crystal; case; functional; remark; isotropic ⁶⁹Ga hyperfine interaction A_iso [MHz]; ⁶⁹Ga hyperfine tensor principal component with the smallest absolute value [MHz]; principal ⁶⁹Ga HFCC (middle in magnitude) [MHz]; principal value of A(⁶⁹Ga) with the largest magnitude [MHz]
amorphous InGaZnO4 quenched at 3 K/ps; "Ga atom (neighbours O at 1.82, 1.86 and 1.86 Å; nearest metal Zn at 2.96 Å; 2.03 Å from the defect) with the most spin in its sphere at an O vacancy holding one H (charge 0; as H on metal; the missing O was bonded to 1 In, 1 Ga and 1 Zn; nearest metals Ga at 2.0 Å, In at 2.0 Å, Zn at 2.1 Å, Zn at 2.8 Å and Ga at 3.0 Å)"; LAK on r²SCAN geometries; "not checked against measurements; a learned potential made the glass; it may ionize in a larger cell; the isotropic part lacks core polarization; this form is never the stable one in HSE06"; 1722; 1661; 1664; 1841